Calculated properties

According to EAM (force field), h-Al₂Ti(010) surface (d_slab = 12.0 Å) has a surface energy per unit area of 1.09 J/m^2.
At the PET-OMAD-S (machine-learned potential) level, wurtzite magnesium telluride(112̄0) surface (d_slab = 9.1 Å) shows a surface energy per unit area of 0.31 J/m^2.
According to PBE, BeGePAs(112̄0) surface (space group R3m, #160) (d_slab = 5.7 Å) has a surface energy per unit area of 0.79 J/m^2.
According to PET-MAD-S 1.6 (machine-learned potential), the (001) surface of ReSTe (space group F-43m) (15.2 Å film) has a surface energy per unit area of 0.59 J/m^2.
According to PBEsol, the (010) surface of HfZrO4 (space group P21/m) (5.4 Å film) has a surface energy per unit area of 1.79 J/m^2.
According to LDA, Ti₂CSi(100) surface (space group Imm2, #44) (d_slab = 7.3 Å) (remark: doubtful: it includes the strain energy of another functional's geometry) has a surface energy per unit area of 2.57 J/m^2.
According to LDA, TaScC₂(112̄0) surface (space group R3̄m, #166) (d_slab = 9.5 Å) (remark: doubtful: it includes the strain energy of another functional's geometry) has a surface energy per unit area of 3.53 J/m^2.
At the PBEsol level, AuPt(110) surface (space group P4/mmm, #123) (d_slab = 6.0 Å) (remark: doubtful: it includes the strain energy of another functional's geometry) shows a surface energy per unit area of 1.75 J/m^2.